## yttrium rhodium telluride (YRhTe) in F-43m, no. 216, (111) plane strained biaxially by -0.8%
r2SCAN results
unit-cell parameter a: 6.485 Å
crystallographic density D_x: 7.780 g/cc
mean nearest-neighbor separation: 2.800 Å
shortest Te–X distance (X in the first shell): 2.800 Å
maximum first-shell Te–neighbour separation r_max: 2.832 Å
relative change in the (111) interplanar spacing: 0.737 %